Calculated properties

Within DFT-PBEsol, CsRb2KAu2Bi2 (Pm) is found to have a volume of 38.3 Å³/atom.